{"formula": "tetragonal Nb3Pd2", "sg": "I4/mmm, #139", "xc": "PET-OMat-S (machine-learned potential)", "lowest optical phonon frequency at Γ (imaginary shown as negative) [1/cm]": 75.63}
{"formula": "tetragonal Ti2Sn", "sg": "I4/mmm, #139", "case": "+3.6% shear deformation between [001] and [100]", "xc": "rev-vdW-DF2", "lowest optical phonon frequency at Γ (imaginary shown as negative) [1/cm]": 172.7}
{"formula": "trigonal In6NP4As", "sg": "P3m1, #156", "xc": "PBEsol", "lowest optical phonon frequency at Γ (imaginary shown as negative) [1/cm]": 30.50}
{"formula": "rhombohedral VMo2CrO6", "sg": "R3, #146", "case": "under 8 GPa", "xc": "PBEsol", "lowest optical phonon frequency at Γ (imaginary shown as negative) [1/cm]": 231.3}
{"formula": "tetragonal Ca2GaSn", "sg": "P4/mmm, #123", "xc": "HSE12s", "lowest optical phonon frequency at Γ (imaginary shown as negative) [1/cm]": 35.92}
{"formula": "monoclinic ZrS3", "sg": "P2_1/m, #11", "case": "ε_[010] = -3%, uniaxial", "xc": "PET-OMat-S+D3(BJ) (machine-learned potential)", "lowest optical phonon frequency at Γ (imaginary shown as negative) [1/cm]": 75.29}
{"formula": "monoclinic ordered HgTeSe1.5S0.5", "sg": "Cm, #8", "case": "+1.5% (001) biaxial strain, out-of-plane dimension fixed", "xc": "r2SCAN+D3(BJ)", "lowest optical phonon frequency at Γ (imaginary shown as negative) [1/cm]": -59.45}
{"formula": "cubic ZrPtNi4", "sg": "F-43m, #216", "case": "under 7.5 GPa", "xc": "EAM (force field)", "lowest optical phonon frequency at Γ (imaginary shown as negative) [1/cm]": 102.0}
{"formula": "cubic LiScAuAl", "sg": "F-43m, #216", "xc": "rev-vdW-DF2", "lowest optical phonon frequency at Γ (imaginary shown as negative) [1/cm]": 169.3}
{"formula": "FeSi2", "sg": "P4/mmm", "xc": "PBEsol", "lowest optical phonon frequency at Γ (imaginary shown as negative) [1/cm]": 229.0}
{"formula": "tetragonal KNaCdSe2", "sg": "I-4m2, #119", "xc": "PBEsol", "lowest optical phonon frequency at Γ (imaginary shown as negative) [1/cm]": 45.94}
{"formula": "tetragonal Mg3Cu2Sn", "sg": "P4/mmm, #123", "xc": "PET-OMAD-S (machine-learned potential)", "lowest optical phonon frequency at Γ (imaginary shown as negative) [1/cm]": 50.48}
{"formula": "monoclinic ordered Cu2Al0.5Ga0.5S3", "sg": "Cm, #8", "case": "+1.2% (001) biaxial strain", "xc": "r2SCAN", "lowest optical phonon frequency at Γ (imaginary shown as negative) [1/cm]": 71.05}
{"formula": "tetragonal AgAlSnS4", "sg": "I-4, #82", "case": "+1.6% (001) biaxial strain, out-of-plane dimension fixed", "xc": "PBEsol", "lowest optical phonon frequency at Γ (imaginary shown as negative) [1/cm]": 57.62, "mean high-frequency relative permittivity": 6.704, "orientationally averaged refractive index in the long-wavelength limit": 2.589, "birefringence (ne − no)": -0.053}
{"formula": "rhombohedral KRhSSe", "sg": "R3m, #160", "xc": "N12", "lowest optical phonon frequency at Γ (imaginary shown as negative) [1/cm]": 96.87}
{"formula": "monoclinic KMgCuS2", "sg": "P2/c, #13", "case": "under 3 GPa", "xc": "HISS", "lowest optical phonon frequency at Γ (imaginary shown as negative) [1/cm]": 42.39}
{"formula": "tetragonal Pb4CaTe5", "sg": "I4/mmm, #139", "xc": "PET-OMat-S (machine-learned potential)", "lowest optical phonon frequency at Γ (imaginary shown as negative) [1/cm]": 18.11}
{"formula": "orthorhombic SrPbSn2O6", "sg": "Imm2, #44", "xc": "SevenNet-0+D3(BJ) (machine-learned potential)", "lowest optical phonon frequency at Γ (imaginary shown as negative) [1/cm]": 54.87}
{"formula": "tetragonal TaAgAl", "sg": "I4mm, #107", "xc": "HSE06", "lowest optical phonon frequency at Γ (imaginary shown as negative) [1/cm]": 99.43}
{"formula": "rhombohedral PdPtBr6", "sg": "R-3, #148", "xc": "rev-vdW-DF2", "lowest optical phonon frequency at Γ (imaginary shown as negative) [1/cm]": 59.01}
{"formula": "Ca2Co3Zn", "sg": "R-3m", "xc": "HSE06", "remark": "doubtful", "lowest optical phonon frequency at Γ (imaginary shown as negative) [1/cm]": 92.43}
{"formula": "monoclinic Au2HgSiS2Se2", "sg": "C2, #5", "case": "same cell size and shape as Ag2HgSiS2Se2", "xc": "r2SCAN", "lowest optical phonon frequency at Γ (imaginary shown as negative) [1/cm]": 33.51}
{"formula": "monoclinic WAs2", "sg": "C2/m, #12", "case": "-1.2% (010) biaxial strain", "xc": "r2SCAN", "lowest optical phonon frequency at Γ (imaginary shown as negative) [1/cm]": 124.9}
{"formula": "Al2NP", "sg": "R3m", "xc": "LDA", "lowest optical phonon frequency at Γ (imaginary shown as negative) [1/cm]": 150.1}